Simulation summary

| Formula | System | Method | Remark | Segregation energy from a substitutional site in bulk RhAl (negative if bound) (most stable site) [eV] |
|---|---|---|---|---|
| RhAl (CsCl prototype), Σ5 (310)[001] symmetric tilt GB, Sn on Rh site | one segregated atom for every 0.84 nm² of boundary | DFT-r2SCAN | not checked against measurements | -2.96 |
| Al-site Ru at the coincidence interface of RhAl(110) on O-terminated α-quartz SiO2(0001) | areal solute density 1/1.25 nm⁻², commensurate 10:6 surface cells, θ = 0°, ε(SiO2) = 0.9%, -1.1% | RPBE | not checked against measurements; an idealized interface, with no sites tried inside the SiO2; the partner has distorted | -0.29 |